DFT results

Calculations on the formation of Rh(PF3)2* and HCl* from RhCl(PF3)2* and H* on the Si-terminated (011) facet of MnP-type RhSi (b < a < c setting) with optB88-vdW//rev-vdW-DF2 (remark: this method puts whole depositions too far uphill) yield a reaction energy (each species adsorbed separately) of 0.81 eV.

With r2SCAN+rVV10//rev-vdW-DF2, we obtain for the surface reaction CNH_ads → CN_ads + H_ads on single-crystal Ru(10-11) (remark: not checked against measurements) a reaction energy (each species adsorbed separately) of -0.38 eV.

Calculations on I atom transfer from adsorbed SiICH3 to the Si-terminated Mo3Si(110) surface, leaving SiCH3* with rev-vdW-DF2 (remark: not checked against measurements) yield a reaction energy (each species adsorbed separately) of -0.16 eV.

With optB88-vdW//rev-vdW-DF2, we obtain for the reaction Al(CH3)3Cl* → Al(CH3)2Cl* + CH3* on Rh(211) (remark: this method puts whole depositions too far uphill; a pose with a barely broken bond is lower) a reaction energy (each species adsorbed separately) of -1.56 eV.

With r2SCAN+rVV10//rev-vdW-DF2, we obtain for SiI(ads) + H(ads) → HI(ads) + Si(ads) on Si-terminated tetragonal WSi2(112) (remark: not checked against measurements) a reaction energy (each species adsorbed separately) of 1.57 eV.

With rev-vdW-DF2, we obtain for MoOF4* + Zn* → MoOF3* + ZnF* on Mo(110) (remark: this method puts whole depositions too far uphill) a reaction energy (each species adsorbed separately) of -0.27 eV.

Calculations on c-[CCH2CH2CHCCH2CH2CH]* + O* → c-[CCH2CH2CHCCHCH2CH]* + OH* on Ir(111) with rev-vdW-DF2 (remark: not checked against measurements) yield a reaction energy (each species adsorbed separately) of -0.13 eV.

Calculations on SiCl_ads + H_ads -> HCl_ads + Si_ads on NiSi2(111) (Si-terminated) with r2SCAN+rVV10//rev-vdW-DF2 (remark: not checked against measurements) yield a reaction energy (each species adsorbed separately) of 1.04 eV.

With r2SCAN+rVV10, we obtain for the reaction O-[C8H11O2Si]* + MoCl5 → O-MoCl4* + [C8H11O2Si]Cl at a full inhibitor layer of trimethoxy(phenyl)silane (bound by SiPh(OMe)3 + H* → SiC8H11O2* + CH4O; 2.1 per nm²) on amorphous SiO2 with 4.1 OH per nm² (1.45 nm² cell) (remark: not checked against measurements; one patch of a glass that a learned potential made; the slab has a lower form) a reaction energy (from the separated reactants to the adsorbed products) of -0.48 eV and a reaction energy (from the separated reactants to the separated products) of 0.41 eV.

Calculations on SiCl2OCH3(ads) → CH3O(ads) + SiCl2(ads) on NbSi2(10-12) with Si termination with optB88-vdW//rev-vdW-DF2 (remark: not checked against measurements) yield a reaction energy (each species adsorbed separately) of 0.15 eV.

Calculations on the reaction Mo(N(CH3)2)(NH3)* → Mo(N(CH3)2)* + NH3* on Mo/N-terminated β-Mo2N(001) with RPBE//rev-vdW-DF2 (remark: this method puts whole depositions too far uphill; the program warned about an electronic state) yield a reaction energy (each species adsorbed separately) of 0.14 eV.

With optB88-vdW//r2SCAN+rVV10, we obtain for the reaction [C4H9O3P]H* + HfCp(NMe2)3 → [C4H9O3P]Hf(C5H5)(NMe2)2* + HNMe2 (HfCp(NMe2)3 = (cyclopentadienyl)tris(dimethylamido)hafnium) at a full inhibitor layer of butylphosphonic acid (bound by BuPO3H2 → PC4H10O3* + ½ H2; 5.4 per nm²), less one molecule per cell, on clean copper (111) surface (slab cell with a surface area of 1.48 nm²) (remark: not checked against measurements; the reference layer relaxed to a lower form) a reaction energy (from the separated reactants to the adsorbed products) of 0.91 eV.

With RPBE//rev-vdW-DF2, we obtain for the reaction CHCHC* → C2H2* + C* on Si-terminated C54-TiSi2(111) (remark: not checked against measurements; the surface itself rearranges) a reaction energy (each species adsorbed separately) of -0.13 eV.

With rev-vdW-DF2, we obtain for the reaction Ta(CH3)3Cl* → Ta(CH3)3* + Cl* on Al-terminated Al3Ta(110) (remark: this method puts whole depositions too far uphill) a reaction energy (each species adsorbed separately) of 0.33 eV.

With optB88-vdW//rev-vdW-DF2, we obtain for the reaction Ta(N(CH3)2)2* + H* → Ta(N(CH3)2)* + HN(CH3)2* on Si-terminated TaSi2(10-12) (remark: this method puts whole depositions too far uphill) a reaction energy (each species adsorbed separately) of 0.42 eV.

With r2SCAN on r2SCAN+rVV10 geometries, we obtain for the reaction P=O + HF → P(F)-OH of one molecule with one P=O bond in PSG with a cation fraction P/(P + Si) of 1/9 (model Si32P4O74) (for a typical P=O bond of 1.45 Å, d(P–O) = 1.45, 1.57, 1.57, 1.58 Å at the attacked P, doubly bonded O coordinated to 1 P) (remark: the same calculation in r2SCAN+rVV10 missed its lab check on reaction energies; the glass is a bond-switching model) a reaction energy (from the free gas and the empty glass, negative if favourable) of 0.14 eV.

With r2SCAN+rVV10//rev-vdW-DF2, we obtain for Si3H8* dissociation into SiH3SiH2SiH2* + H* on ScSi(010) (Sc/Si termination, c < a < b setting) (remark: not checked against measurements; the program warned about an electronic state) a reaction energy (each species adsorbed separately) of -0.28 eV.

With ωB97M-V//r2SCAN+rVV10, we obtain for the reaction N-H* + Ru(dmbd)(CO)3 → N-Ru(CO)3(dmbd·H)* (Ru(dmbd)(CO)3 = tricarbonyl(2,3-dimethylbutadiene)ruthenium) on amorphous Si3N4 with 4.3 NH2 and 4.3 NH per nm² (1.16 nm² cell) (remark: not checked against measurements; its edge-sharing tetrahedra may be unusually reactive; one patch of a glass that a learned potential made; the slab has a lower form) a reaction energy (from the separated reactants to the adsorbed products) of 0.65 eV.

Calculations on scission of surface-bound CHNH2 into surface-bound NH2 and CH on the Al/Ni termination of NiAl(110) with RPBE//rev-vdW-DF2 (remark: not checked against measurements) yield a reaction energy (each species adsorbed separately) of -0.43 eV.

With rev-vdW-DF2//r2SCAN+rVV10, we obtain for the etch step *TaO + *Cl → TaOCl(g) (the Ta is an adatom, and takes Cl from the terrace) on Ta(110) with 3.3 Cl/nm² on the terrace (A = 1.23 nm² per surface cell) (remark: not checked against measurements) a reaction energy (to the adsorbed products, before desorption) of 0.26 eV and a reaction energy (to the adsorbed product in its lowest form found) of -0.18 eV.

With RPBE//r2SCAN+rVV10, we obtain for the reaction aniline → NHPh* + H* (by N-H scission) on disordered RuO2 layer on Ru(0001), with 3.8 OH per nm² (a model of ruthenium's native oxide) (1.57 nm² cell) (remark: not checked against measurements; its electronic state is in doubt; one patch of a glass that a learned potential made) a reaction energy (from the separated reactants to the adsorbed products, with the surface annealed) of 0.61 eV.

With r2SCAN+rVV10, we obtain for the etch step (*Si)2(*SiF)Si• + PF5(g) → (*Si)2(*SiF)SiF + PF4(g) (the dangling bond taking F from PF5) on Si(100)-(2×1), with one F on each dimer atom (1.18 nm² cell) (remark: not checked against measurements) a reaction energy (from the separated reactants to the separated products) of -0.12 eV.

Calculations on the reaction B2* → 2 B* on Al/Sc-terminated Al3Sc(111) with r2SCAN+rVV10//rev-vdW-DF2 (remark: not checked against measurements; the surface itself rearranges; an adsorbed atom has sunk below the surface) yield a reaction energy (each species adsorbed separately) of 0.91 eV.

Calculations on the reaction Cl* + H* → HCl(g) (recombinative desorption) at the two atoms of one dimer (Si-Cl and Si-H) on otherwise clean Si0.25Ge0.75(001)-2×1 (2.51 nm² cell) with r2SCAN+rVV10 (remark: not checked against measurements; one random arrangement of the alloy) yield a reaction energy (to the separated products) of 2.88 eV.

Calculations on the reaction Ni(CH2CHCH2)(Cp)* + H* → Ni(CH2CHCH2)* + CpH* on Ni/Si-terminated NiSi(111) with r2SCAN+rVV10//rev-vdW-DF2 (remark: this method puts whole depositions too far uphill) yield a reaction energy (each species adsorbed separately) of -2.12 eV.

Calculations on the reaction Mo(MeCp)(CO)2(NO) → O* + C8H7MoNO2* (Mo(MeCp)(CO)2(NO) = dicarbonyl(methylcyclopentadienyl)(nitrosyl)molybdenum) on clean cobalt (0001) surface (slab cell with a surface area of 0.84 nm²) with RPBE//r2SCAN+rVV10 (remark: not checked against measurements; other bonds change too) yield a reaction energy (from the separated reactants to the adsorbed products, with the surface annealed) of -2.09 eV.

With r2SCAN+rVV10, we obtain for the reaction CoCp2 → C10H9Co* + H* (by C-H scission; CoCp2 = bis(cyclopentadienyl)cobalt) on Cu2O(100) with bridging OH at an areal density of 5.6/nm², standing in for copper's native oxide (slab cell with a surface area of 1.43 nm²) (remark: not checked against measurements) a reaction energy (from the separated reactants to the adsorbed products, with the surface annealed) of -0.89 eV.

With rev-vdW-DF2, we obtain for the reaction MoCl4* + H* → MoCl3* + HCl* on Si-terminated tetragonal MoSi2(112) (remark: this method puts whole depositions too far uphill) a reaction energy (each species adsorbed separately) of -0.37 eV.

With optB88-vdW//rev-vdW-DF2, we obtain for the reaction Ti(CH3CH(CH3)O)4(NH3)* → Ti(CH3CH(CH3)O)3(NH3)* + CH3CH(CH3)O* on N/Ti-terminated TiN(100) (remark: this method puts whole depositions too far uphill) a reaction energy (each species adsorbed separately) of 0.89 eV.

Calculations on the reaction Ti(CH3CH(CH3)O)4* + H* → Ti(CH3CH(CH3)O)3* + CH3CH(CH3)OH* on Al-terminated γ-TiAl(110) with optB88-vdW//rev-vdW-DF2 (remark: this method puts whole depositions too far uphill) yield a reaction energy (each species adsorbed separately) of 1.58 eV.

With optB88-vdW//rev-vdW-DF2, we obtain for the reaction Al(CH3CH(CH2)CH3)2(EtCp)* → Al(CH3CH(CH2)CH3)2* + (EtCp)* on Al/Ir-terminated IrAl(110) (remark: this method puts whole depositions too far uphill) a reaction energy (each species adsorbed separately) of -0.32 eV.

Calculations on the reaction Co(CH3CH(CH2)CH3)(tmeda)Cl* + H* → Co(tmeda)Cl* + CH3CH(CH3)CH3* on Al/Co-terminated CoAl(110) (tmeda: tetramethylethylenediamine) with RPBE//rev-vdW-DF2 (remark: this method puts whole depositions too far uphill; a bond is so stretched that an adsorbate may be little more than its pieces) yield a reaction energy (each species adsorbed separately) of -0.78 eV.